Calculated properties

| crystal | case | functional | shortest bond from adsorbate C to surface Mo [angstrom] | shortest bond from adsorbate O to surface Mo [angstrom] | maximum adsorption-induced C–O bond length change [angstrom] | maximum adsorption-induced Ru–C bond length change [angstrom] |
|---|---|---|---|---|---|---|
| RuCpEt(CO)2 adsorbed on Mo(110), with half a layer of O in threefold hollows (2×1) | adsorbed without dissociation, 0.89/nm² | r2SCAN+rVV10 | 2.26 | 2.18 | 0.134 | 0.058 |